First-principles data

At the r²SCAN and r²SCAN+rVV10 level, Sn3GeS4 (Pm) (remark: signs depend on the cell's orientation) shows a Pockels coefficient (r33) of -2.64 pm/V, a Pockels coefficient (r62) of -1.81 pm/V, a Pockels coefficient (r13) of -1.08 pm/V, a Pockels coefficient (r23) of -0.97 pm/V, a Pockels coefficient (r11) of 0.88 pm/V and a Pockels coefficient (r51) of -0.69 pm/V.
At the r²SCAN level, Zn7P10 (Fdd2) (remark: signs depend on the cell's orientation) shows a Pockels coefficient (r13) of -0.55 pm/V, a Pockels coefficient (r51) of 0.38 pm/V, a Pockels coefficient (r23) of 0.21 pm/V, a Pockels coefficient (r33) of -0.19 pm/V and a Pockels coefficient (r42) of -0.06 pm/V.
According to r²SCAN, Pb2ZrTiO6 (Cm) (remark: signs depend on the cell's orientation) has a Pockels coefficient (r42) of -3.81 pm/V, a Pockels coefficient (r51) of 3.63 pm/V, a Pockels coefficient (r62) of 1.17 pm/V and a Pockels coefficient (r21) of 0.48 pm/V.
At the r²SCAN level, Rb2LiVO4 (Cmc21) (remark: signs depend on the cell's orientation) shows a Pockels coefficient (r51) of -2.97 pm/V, a Pockels coefficient (r13) of -2.57 pm/V, a Pockels coefficient (r33) of 2.06 pm/V, a Pockels coefficient (r23) of 0.71 pm/V and a Pockels coefficient (r42) of 0.56 pm/V.